Computed values

With GGA-PBEsol, we obtain for Mg2Hg2Sr [I4/mmm] a theoretical E_g of 0.00 eV.